First-principles data

compound; space group; theory; permittivity at 633 nm (ε1); permittivity at 633 nm (ε2)
tetragonal NbRh3Al2; P4/mmm, #123; DFT (r2SCAN); 3.4; 22
Cu2AgAu3; P4/mmm; DFT (r2SCAN); -10; 5.4